DFT results

[GGA-PBE] Ge2Sc2Te5 (space group #8): average Sc-site bond length (6 nearest neighbors) = 2.958 Å
[GGA-PBEsol] ScBi2FeO6 (space group #12): average Sc-site bond length (6 nearest neighbors) = 2.034 Å
[GGA-PBE] YScSi2O7 (space group #5): average Sc-site bond length (6 nearest neighbors) = 2.140 Å
[GGA-PBE] ScSbTe3 (space group #9): average Sc-site bond length (6 nearest neighbors) = 2.988 Å
[GGA-PBEsol] Cu2ScAlO4 (space group #10): average Sc-site bond length (6 nearest neighbors) = 2.090 Å